First-principles data

Crystal & System & Functional & Remark & Thermochemical threshold energy at 0 K [eV] \\
\hline
the gas-phase dissociative ionization e⁻ + MnCp(CO)2(OH2) → MnCp(CO)(OH2) + CO⁺ + 2 e⁻ & - & ωB97M-V//ωB97X-D3(BJ) & not checked against measurements; the double hybrid and the other functionals disagree; a ground state's spin is unsure & 15.39 \\
gas-phase ion-pair formation e⁻ + Ge(hmds)(OH) → Ge(hmds)⁺ + OH⁻ + e⁻ & hmds: bis(trimethylsilyl)amido & PBE0-D3(BJ)//ωB97X-D3(BJ) & not checked against measurements & 8.30 \\
the gas-phase ion-pair formation e⁻ + MnCp(CO)(OH2) → MnCp(CO)⁻ + H2O⁺ + e⁻ & - & PBE0-D3(BJ)//ωB97X-D3(BJ) & not checked against measurements; a ground state's spin is unsure & 12.04 \\
gas-phase dissociative ionization e⁻ + Ru(CO)(tBu-dad) → Ru(tBu-dad) + CO⁺ + 2 e⁻ & tBu-dad: 1,4-di-tert-butyl-1,4-diazabutadiene & ωB97M-V//ωB97X-D3(BJ) & not checked against measurements; a ground state's spin is unsure & 16.26 \\